Computed values

evGW0@r²SCAN predicts that CaAg2GeS4 (I222) has a computed energy gap of 1.4 eV. HSE03 gives Mn2CrCGe (I4/mcm, tetragonal) a computed energy gap of 0.0 eV. HISS gives LaPtGe3 (P2/m, monoclinic) a computed energy gap of 0.0 eV. DFT-HSE06 gives the (100) face of BaAgGa3 (I4mm, tetragonal) (4.5 Å thick film) a computed energy gap of 0.0 eV. HSE12s gives Ag2Cu2In (R-3m) a computed energy gap of 0.0 eV. LAK gives SiSSe (P21/c, monoclinic) a computed energy gap of 3.4 eV. PBEsol+DMFT predicts that Ca3MnCo2Ru3P6 (F222, orthorhombic) has a computed energy gap of 0.0 eV. DFT-HSE06 gives the (100) surface of Zr4N5 (I4/m) (3.6 Å film) a computed energy gap of 0.0 eV.